Calculations on VMoW₂O₈ [Cmmm] with GGA-PBEsol (remark: doubtful) yield an enthalpy of formation of -2.11 eV per atom.

Calculations on Mg₆TeSe₅ [C2/m] with GGA-PBEsol (remark: doubtful) yield a hole conductivity effective mass (directional harmonic mean) of 0.619 mₑ.

Calculations on a neutral Ru-on-Zr antisite in ScZrRu2 [Fm-3m] (32-atom cell, from the pure elements) with GGA-PBEsol yield a formation energy of 2.48 eV.

With MS0, we obtain for bismuth at the antimony position (4-fold site) in AuPd₄La₂Sb₃ [C222] (1 out of 9) (remark: doubtful: it includes the strain energy of another functional's geometry) an energy of substitution of 0.67 eV.

Calculations on Ga₂Au₃Ba [P6/mmm] with r²SCAN yield a density of states within about 0.4 eV of the Fermi energy of 0.419 states/eV per atom.

With r²SCAN, we obtain for GeSi8C [Cm] an enthalpy of formation of 0.12 eV per atom.

Calculations on Ni₅Pd₃Ge₄ [Pm] with r²SCAN yield a density of states within about 0.4 eV of the Fermi energy of 0.480 states/eV per atom.

With r²SCAN+D3(BJ), we obtain for the (010) surface of MgPd6Zn5 [Cmmm] (6.1 Å film) a density of states within about 0.2 eV of the Fermi energy of 0.425 states/eV per atom.

With GGA-PBEsol, we obtain for the (010) surface of BaCF [C2/m] (d_slab = 8.7 Å) (remark: doubtful: the cell isn't fully relaxed) an EA of 1.15 eV.

Calculations on the (100) surface of Zn₂Rh₅Ti [I4/mmm] (d_slab = 3.9 Å) with HSE12 yield a vacuum work function of 4.72 eV.

With DD-PBE0, we obtain for a neutral hydrogen-site vacancy in RbCsHCl [R3m] (periodic cell with 28 atoms) a theoretical largest gap near EF of 3.084 eV, a theoretical gap between the highest occupied and lowest unoccupied levels of 2.274 eV, a net μ_spin per cell of 1 μB and a max. atomic spin moment ms of 0.016 μB.

With B3PW91, we obtain for Cs₄STe [R-3m] a theoretical E_gap of 3.06 eV.